With DFT (r2SCAN), we obtain for Ti at the Σ13 (510)[001] symmetric tilt grain boundary in fcc Al (substituting for Al, 0.82 solute atoms per nm²) a minimum Ti-Al distance of 2.73 angstrom and a grain boundary expansion relative to the clean boundary, measured along the boundary normal of -0.03 angstrom.